Relaxed structures from a DFT study of the reaction P2(g) → P2* (adsorption of a growth species) on clean GaAs(110)

They can include metastable forms and reference structures, such as a clean host or a free molecule. Learned potentials proposed many of the starting structures, and made any amorphous part.

A slab (As30Ga30H12P2), relaxed in r2SCAN+rVV10 with the first 24 atoms held:
74
Lattice="11.9806 0 0 0 11.2954 0 0 0 25" pbc="T T F"
H 0 0.529 6.033
H 3.994 0.529 6.033
H 7.987 0.529 6.033
H 1.997 3.73 6
H 5.99 3.73 6
H 9.984 3.73 6
H 0 6.176 6.033
H 3.994 6.176 6.033
H 7.987 6.176 6.033
H 1.997 9.378 6
H 5.99 9.378 6
H 9.984 9.378 6
As 0 1.412 7.282
As 3.994 1.412 7.282
As 7.987 1.412 7.282
Ga 1.997 2.824 7.282
Ga 5.99 2.824 7.282
Ga 9.984 2.824 7.282
As 0 7.06 7.282
As 3.994 7.06 7.282
As 7.987 7.06 7.282
Ga 1.997 8.472 7.282
Ga 5.99 8.472 7.282
Ga 9.984 8.472 7.282
Ga 3.995 5.576 9.244
Ga 7.991 5.579 9.245
Ga 11.972 5.577 9.247
Ga 0.002 11.216 9.239
Ga 3.992 11.209 9.224
Ga 7.989 11.219 9.244
As 1.994 4.169 9.288
As 5.995 4.166 9.289
As 9.981 4.159 9.294
As 1.996 9.8 9.293
As 5.993 9.803 9.302
As 9.984 9.807 9.296
As 3.999 1.336 11.224
Ga 6.008 2.736 11.248
As 7.999 1.314 11.275
As 11.978 1.318 11.263
Ga 1.987 2.743 11.25
Ga 9.992 2.752 11.275
As 3.989 6.956 11.271
As 7.99 6.959 11.275
As 11.968 6.961 11.273
Ga 1.984 8.37 11.258
Ga 5.991 8.374 11.275
Ga 9.981 8.392 11.274
As 1.983 4.206 13.235
As 5.986 4.18 13.238
As 1.978 9.775 13.232
Ga 3.965 11.148 13.175
As 10.011 4.191 13.273
Ga 8.001 5.594 13.347
As 5.991 9.789 13.29
As 9.986 9.813 13.282
Ga 0.014 11.224 13.309
Ga 7.981 11.222 13.328
Ga 3.989 5.628 13.364
Ga 0.012 5.678 13.397
Ga 1.808 2.407 14.799
Ga 6.099 2.384 14.82
Ga 9.965 2.351 14.824
Ga 5.992 7.944 14.878
Ga 10.035 7.982 14.875
As 3.94 1.272 15.209
Ga 2.072 8.324 15.184
As 7.997 1.118 15.52
As 11.928 1.106 15.511
As 3.996 6.77 15.502
As 8.021 6.79 15.499
As 0.082 6.876 15.535
P 2.75 9.52 17.148
P 3.853 11.183 17.199

A slab (As30Ga30H12P2), relaxed in r2SCAN+rVV10 with the first 24 atoms held:
74
Lattice="11.9806 0 0 0 11.2954 0 0 0 25" pbc="T T F"
H 0 0.529 6.033
H 3.994 0.529 6.033
H 7.987 0.529 6.033
H 1.997 3.73 6
H 5.99 3.73 6
H 9.984 3.73 6
H 0 6.176 6.033
H 3.994 6.176 6.033
H 7.987 6.176 6.033
H 1.997 9.378 6
H 5.99 9.378 6
H 9.984 9.378 6
As 0 1.412 7.282
As 3.994 1.412 7.282
As 7.987 1.412 7.282
Ga 1.997 2.824 7.282
Ga 5.99 2.824 7.282
Ga 9.984 2.824 7.282
As 0 7.06 7.282
As 3.994 7.06 7.282
As 7.987 7.06 7.282
Ga 1.997 8.472 7.282
Ga 5.99 8.472 7.282
Ga 9.984 8.472 7.282
Ga 3.995 5.562 9.224
Ga 7.985 5.568 9.239
Ga 11.978 5.572 9.244
Ga 3.992 11.223 9.244
Ga 7.995 11.224 9.247
Ga 11.977 11.226 9.245
As 1.994 4.155 9.302
As 5.991 4.152 9.292
As 9.984 4.159 9.296
As 1.992 9.814 9.289
As 5.993 9.816 9.288
As 9.987 9.807 9.294
As 3.988 6.984 11.224
Ga 1.979 8.384 11.249
As 3.998 1.309 11.27
As 8 1.313 11.273
As 11.977 1.311 11.275
Ga 1.996 2.727 11.276
Ga 6.003 2.722 11.258
Ga 9.987 2.745 11.274
As 7.99 6.965 11.263
As 11.97 6.961 11.275
Ga 6.001 8.39 11.251
Ga 9.976 8.399 11.275
As 6.009 4.128 13.232
Ga 4.023 5.501 13.175
As 2.002 9.829 13.237
As 6.004 9.853 13.234
As 1.997 4.141 13.291
As 9.982 4.165 13.281
Ga 0.007 5.574 13.329
Ga 7.973 5.576 13.309
As 9.957 9.839 13.274
Ga 11.967 11.242 13.347
Ga 7.975 0.03 13.397
Ga 3.999 11.276 13.363
Ga 1.89 8.032 14.818
Ga 10.003 7.998 14.824
Ga 6.18 8.054 14.799
Ga 1.997 2.295 14.88
Ga 9.933 2.334 14.875
Ga 5.917 2.675 15.185
As 4.047 6.919 15.21
As 3.992 1.12 15.504
As 11.946 1.142 15.5
As 7.906 1.228 15.535
As 8.04 6.753 15.511
As 11.972 6.766 15.519
P 5.212 3.862 17.146
P 4.108 5.526 17.194

A slab (As30Ga30H12P2), relaxed in r2SCAN+rVV10 with the first 24 atoms held:
74
Lattice="11.9806 0 0 0 11.2954 0 0 0 25" pbc="T T F"
H 0 0.529 6.033
H 3.994 0.529 6.033
H 7.987 0.529 6.033
H 1.997 3.73 6
H 5.99 3.73 6
H 9.984 3.73 6
H 0 6.176 6.033
H 3.994 6.176 6.033
H 7.987 6.176 6.033
H 1.997 9.378 6
H 5.99 9.378 6
H 9.984 9.378 6
As 0 1.412 7.282
As 3.994 1.412 7.282
As 7.987 1.412 7.282
Ga 1.997 2.824 7.282
Ga 5.99 2.824 7.282
Ga 9.984 2.824 7.282
As 0 7.06 7.282
As 3.994 7.06 7.282
As 7.987 7.06 7.282
Ga 1.997 8.472 7.282
Ga 5.99 8.472 7.282
Ga 9.984 8.472 7.282
Ga 3.993 5.573 9.242
Ga 7.989 5.572 9.24
Ga 11.979 5.572 9.24
Ga 0.001 11.221 9.242
Ga 3.994 11.222 9.243
Ga 7.986 11.22 9.242
As 1.997 4.161 9.295
As 5.99 4.161 9.295
As 9.984 4.159 9.288
As 1.999 9.808 9.293
As 5.988 9.808 9.293
As 9.984 9.81 9.292
As 0.001 1.318 11.263
As 3.994 1.317 11.268
As 7.987 1.318 11.263
Ga 1.997 2.739 11.265
Ga 5.991 2.739 11.265
Ga 9.984 2.734 11.252
As 0.001 6.965 11.264
As 3.994 6.959 11.273
As 7.987 6.965 11.263
Ga 1.998 8.385 11.261
Ga 5.989 8.384 11.261
Ga 9.984 8.39 11.262
As 9.984 4.145 13.23
As 1.991 4.164 13.271
As 5.996 4.163 13.27
Ga 3.994 5.579 13.334
Ga 8.006 5.575 13.311
Ga 11.962 5.575 13.311
As 1.988 9.827 13.252
As 5.999 9.828 13.252
As 9.984 9.835 13.251
Ga 3.994 11.235 13.328
Ga 7.994 11.266 13.337
Ga 11.974 11.267 13.337
Ga 1.997 2.328 14.844
Ga 5.992 2.328 14.843
Ga 2.015 7.992 14.811
Ga 5.973 7.992 14.811
Ga 9.984 7.999 14.811
Ga 9.984 2.554 15.072
As 3.994 1.134 15.49
As 7.995 1.147 15.496
As 11.974 1.148 15.496
As 0.001 6.807 15.463
As 3.994 6.791 15.492
As 7.987 6.808 15.463
P 9.013 4.028 17.051
P 10.955 4.027 17.055

A slab (As30Ga30H12P2), relaxed in r2SCAN+rVV10 with the first 24 atoms held:
74
Lattice="11.9806 0 0 0 11.2954 0 0 0 25" pbc="T T F"
H 0 0.529 6.033
H 3.994 0.529 6.033
H 7.987 0.529 6.033
H 1.997 3.73 6
H 5.99 3.73 6
H 9.984 3.73 6
H 0 6.176 6.033
H 3.994 6.176 6.033
H 7.987 6.176 6.033
H 1.997 9.378 6
H 5.99 9.378 6
H 9.984 9.378 6
As 0 1.412 7.282
As 3.994 1.412 7.282
As 7.987 1.412 7.282
Ga 1.997 2.824 7.282
Ga 5.99 2.824 7.282
Ga 9.984 2.824 7.282
As 0 7.06 7.282
As 3.994 7.06 7.282
As 7.987 7.06 7.282
Ga 1.997 8.472 7.282
Ga 5.99 8.472 7.282
Ga 9.984 8.472 7.282
Ga 3.986 5.563 9.234
Ga 7.997 5.569 9.242
Ga 11.976 5.565 9.238
Ga 3.997 11.224 9.24
Ga 7.989 11.227 9.248
Ga 11.976 11.227 9.242
As 9.982 4.143 9.311
As 1.993 4.153 9.293
As 5.994 4.16 9.29
As 1.997 9.825 9.281
As 5.992 9.81 9.292
As 9.983 9.811 9.293
As 0.02 6.98 11.243
As 3.968 6.966 11.243
Ga 1.996 8.416 11.248
Ga 5.975 8.355 11.235
As -0.001 1.317 11.267
As 3.993 1.312 11.271
As 7.991 1.304 11.296
Ga 1.994 2.739 11.268
Ga 5.991 2.729 11.251
Ga 9.992 2.743 11.312
As 7.99 6.965 11.265
Ga 9.994 8.379 11.254
As 5.986 4.234 13.197
As 1.995 4.169 13.263
As 10.034 4.205 13.268
Ga 0.018 5.631 13.305
Ga 3.969 5.615 13.309
Ga 8.035 5.603 13.335
As 5.933 9.743 13.252
As 1.973 9.827 13.262
As 10.019 9.79 13.265
Ga 7.954 11.062 13.257
Ga 3.98 11.23 13.332
Ga 11.974 0 13.354
Ga 5.841 2.429 14.746
Ga 1.974 2.338 14.845
Ga 5.982 7.93 14.841
Ga 1.997 7.992 14.828
Ga 9.999 7.961 14.84
As 8.02 1.416 15.067
Ga 10.104 2.745 15.212
As 3.982 1.145 15.502
As 11.973 1.165 15.502
As 0.019 6.781 15.497
As 3.974 6.766 15.495
As 7.997 6.777 15.51
P 8.144 1.559 17.439
P 9.471 3.092 17.491

A slab (As30Ga30H12P2), relaxed in r2SCAN+rVV10 with the first 24 atoms held:
74
Lattice="11.9806 0 0 0 11.2954 0 0 0 25" pbc="T T F"
H 0 0.529 6.033
H 3.994 0.529 6.033
H 7.987 0.529 6.033
H 1.997 3.73 6
H 5.99 3.73 6
H 9.984 3.73 6
H 0 6.176 6.033
H 3.994 6.176 6.033
H 7.987 6.176 6.033
H 1.997 9.378 6
H 5.99 9.378 6
H 9.984 9.378 6
As 0 1.412 7.282
As 3.994 1.412 7.282
As 7.987 1.412 7.282
Ga 1.997 2.824 7.282
Ga 5.99 2.824 7.282
Ga 9.984 2.824 7.282
As 0 7.06 7.282
As 3.994 7.06 7.282
As 7.987 7.06 7.282
Ga 1.997 8.472 7.282
Ga 5.99 8.472 7.282
Ga 9.984 8.472 7.282
Ga 0.008 5.563 9.234
Ga 3.999 5.565 9.238
Ga 7.977 5.569 9.242
Ga 3.998 11.227 9.241
Ga 7.985 11.228 9.248
Ga 11.977 11.223 9.24
As 5.993 4.143 9.311
As 2.001 4.153 9.293
As 9.98 4.16 9.289
As 1.997 9.825 9.281
As 5.991 9.811 9.293
As 9.982 9.811 9.292
As 0.025 6.966 11.242
As 3.974 6.981 11.243
Ga 1.997 8.416 11.248
Ga 9.999 8.355 11.236
As 0.001 1.312 11.271
As 3.995 1.317 11.267
As 7.983 1.304 11.295
Ga 1.999 2.739 11.268
Ga 5.982 2.743 11.313
Ga 9.983 2.729 11.251
As 7.984 6.965 11.265
Ga 5.98 8.379 11.254
As 9.989 4.235 13.198
As 1.999 4.169 13.263
As 5.94 4.205 13.27
Ga 0.025 5.615 13.308
Ga 3.976 5.631 13.305
Ga 7.939 5.603 13.335
As 10.042 9.744 13.252
As 2.021 9.827 13.261
As 5.955 9.79 13.265
Ga 8.021 11.063 13.257
Ga 0.014 11.231 13.332
Ga 4 0 13.353
Ga 10.134 2.429 14.746
Ga 2.02 2.338 14.845
Ga 9.992 7.931 14.841
Ga 1.997 7.992 14.827
Ga 5.976 7.962 14.84
As 7.954 1.417 15.067
Ga 5.869 2.745 15.215
As 0.012 1.145 15.502
As 4.001 1.165 15.502
As 0.02 6.766 15.494
As 3.975 6.782 15.497
As 7.978 6.778 15.51
P 7.831 1.553 17.438
P 6.502 3.084 17.494

A slab (As30Ga30H12P2), relaxed in r2SCAN+rVV10 with the first 24 atoms held:
74
Lattice="11.9806 0 0 0 11.2954 0 0 0 25" pbc="T T F"
H 0 0.529 6.033
H 3.994 0.529 6.033
H 7.987 0.529 6.033
H 1.997 3.73 6
H 5.99 3.73 6
H 9.984 3.73 6
H 0 6.176 6.033
H 3.994 6.176 6.033
H 7.987 6.176 6.033
H 1.997 9.378 6
H 5.99 9.378 6
H 9.984 9.378 6
As 0 1.412 7.282
As 3.994 1.412 7.282
As 7.987 1.412 7.282
Ga 1.997 2.824 7.282
Ga 5.99 2.824 7.282
Ga 9.984 2.824 7.282
As 0 7.06 7.282
As 3.994 7.06 7.282
As 7.987 7.06 7.282
Ga 1.997 8.472 7.282
Ga 5.99 8.472 7.282
Ga 9.984 8.472 7.282
Ga 3.994 5.569 9.238
Ga 7.992 5.571 9.24
Ga 11.975 5.571 9.24
Ga 3.994 11.222 9.242
Ga 7.989 11.224 9.243
Ga 11.979 11.224 9.243
As 1.994 4.163 9.291
As 5.993 4.163 9.291
As 9.984 4.153 9.304
As 1.996 9.81 9.29
As 5.991 9.81 9.29
As 9.984 9.81 9.292
As 0 1.319 11.267
As 3.994 1.327 11.259
As 7.987 1.319 11.267
Ga 1.994 2.744 11.261
Ga 5.993 2.744 11.261
Ga 9.984 2.737 11.287
As 3.994 6.956 11.263
As 7.99 6.959 11.265
As 11.978 6.959 11.265
Ga 1.998 8.377 11.25
Ga 5.99 8.377 11.251
Ga 9.984 8.386 11.26
As 2.001 9.829 13.228
As 5.987 9.829 13.228
As 1.996 4.171 13.265
As 5.992 4.171 13.264
As 9.984 4.155 13.29
Ga 3.994 5.59 13.331
Ga 7.994 5.586 13.328
Ga 11.974 5.586 13.328
As 9.984 9.827 13.25
Ga 0.003 11.247 13.327
Ga 3.994 11.248 13.314
Ga 7.985 11.248 13.329
Ga 2 2.331 14.826
Ga 5.988 2.331 14.827
Ga 2.027 8.01 14.794
Ga 5.96 8.01 14.794
Ga 9.983 7.998 14.818
Ga 9.984 2.46 15.051
As 0.021 1.126 15.478
As 3.994 1.137 15.479
As 7.967 1.127 15.48
As 0.025 6.831 15.463
As 3.994 6.802 15.489
As 7.962 6.83 15.463
P 9.991 4.696 16.994
P 10.006 2.888 17.664

A slab (As30Ga30H12P2), relaxed in r2SCAN+rVV10 with the first 24 atoms held:
74
Lattice="11.9806 0 0 0 11.2954 0 0 0 25" pbc="T T F"
H 0 0.529 6.033
H 3.994 0.529 6.033
H 7.987 0.529 6.033
H 1.997 3.73 6
H 5.99 3.73 6
H 9.984 3.73 6
H 0 6.176 6.033
H 3.994 6.176 6.033
H 7.987 6.176 6.033
H 1.997 9.378 6
H 5.99 9.378 6
H 9.984 9.378 6
As 0 1.412 7.282
As 3.994 1.412 7.282
As 7.987 1.412 7.282
Ga 1.997 2.824 7.282
Ga 5.99 2.824 7.282
Ga 9.984 2.824 7.282
As 0 7.06 7.282
As 3.994 7.06 7.282
As 7.987 7.06 7.282
Ga 1.997 8.472 7.282
Ga 5.99 8.472 7.282
Ga 9.984 8.472 7.282
Ga 0.002 5.577 9.249
Ga 3.986 5.564 9.218
Ga 7.998 5.577 9.246
Ga 3.996 11.21 9.235
Ga 7.993 11.221 9.243
Ga 11.969 11.222 9.249
As 9.986 4.149 9.308
As 1.992 4.151 9.288
As 5.996 4.166 9.285
As 1.988 9.817 9.295
As 5.998 9.813 9.291
As 9.982 9.804 9.296
Ga 1.971 2.686 11.225
Ga 6.004 2.707 11.222
As 3.987 7.019 11.195
As 4 1.306 11.251
As 7.981 1.273 11.291
As 11.966 1.279 11.299
Ga 9.976 2.712 11.279
As 0.003 6.987 11.276
As 8.004 6.987 11.269
Ga 1.986 8.441 11.297
Ga 6.004 8.397 11.264
Ga 10.001 8.427 11.3
Ga 3.951 5.523 13.106
As 1.978 4.128 13.151
As 5.969 4.147 13.172
As 9.962 4.154 13.263
Ga 7.967 5.564 13.285
Ga 11.979 5.558 13.295
As 5.975 9.755 13.321
As 2.038 9.881 13.337
As 10.023 9.861 13.321
Ga 4.081 0.039 13.376
Ga 7.979 11.225 13.398
Ga 0.044 0.063 13.486
Ga 1.85 7.976 14.812
Ga 9.947 7.975 14.819
Ga 9.953 2.363 14.901
Ga 6.029 7.861 14.857
Ga 6.059 2.608 15.027
Ga 2.054 2.837 15.205
As 3.868 6.668 15.29
As 7.938 1.161 15.521
As 8.003 6.688 15.507
As 11.913 6.729 15.492
As 3.825 1.124 15.593
As 0.045 1.37 15.598
P 3.172 4.609 16.654
P 4.674 3.108 16.83

A slab (As30Ga30H12P2), relaxed in r2SCAN+rVV10 with the first 24 atoms held:
74
Lattice="11.9806 0 0 0 11.2954 0 0 0 25" pbc="T T F"
H 0 0.529 6.033
H 3.994 0.529 6.033
H 7.987 0.529 6.033
H 1.997 3.73 6
H 5.99 3.73 6
H 9.984 3.73 6
H 0 6.176 6.033
H 3.994 6.176 6.033
H 7.987 6.176 6.033
H 1.997 9.378 6
H 5.99 9.378 6
H 9.984 9.378 6
As 0 1.412 7.282
As 3.994 1.412 7.282
As 7.987 1.412 7.282
Ga 1.997 2.824 7.282
Ga 5.99 2.824 7.282
Ga 9.984 2.824 7.282
As 0 7.06 7.282
As 3.994 7.06 7.282
As 7.987 7.06 7.282
Ga 1.997 8.472 7.282
Ga 5.99 8.472 7.282
Ga 9.984 8.472 7.282
Ga 4.001 5.564 9.218
Ga 7.985 5.578 9.25
Ga 11.97 5.577 9.246
Ga 3.991 11.211 9.236
Ga 7.998 11.221 9.249
Ga 11.975 11.221 9.242
As 9.981 4.149 9.308
As 1.991 4.165 9.285
As 5.995 4.151 9.287
As 1.99 9.813 9.291
As 5.998 9.818 9.295
As 9.986 9.805 9.296
Ga 1.984 2.704 11.22
Ga 6.015 2.684 11.223
As 4 7.02 11.195
As 0.006 1.272 11.291
As 3.987 1.303 11.255
As 8.002 1.277 11.299
Ga 9.991 2.71 11.278
As 7.984 6.988 11.276
As 11.965 6.99 11.267
Ga 1.985 8.4 11.265
Ga 6 8.444 11.3
Ga 9.966 8.428 11.3
As 6.01 4.126 13.148
Ga 4.038 5.52 13.103
As 2.016 4.149 13.167
As 10.005 4.154 13.26
Ga 0.019 5.565 13.28
Ga 7.988 5.557 13.291
As 2.016 9.756 13.324
As 5.945 9.882 13.341
As 9.944 9.86 13.322
Ga 3.905 0.05 13.39
Ga 0.007 11.223 13.398
Ga 7.942 0.062 13.488
Ga 6.139 7.975 14.812
Ga 10.019 7.973 14.819
Ga 10.013 2.362 14.898
Ga 1.955 7.86 14.858
Ga 1.909 2.625 15.031
Ga 5.934 2.84 15.205
As 4.119 6.663 15.288
As 0.046 1.162 15.519
As 8.055 6.725 15.491
As 11.963 6.684 15.506
As 4.167 1.128 15.614
As 7.942 1.373 15.596
P 4.808 4.612 16.647
P 3.298 3.11 16.827
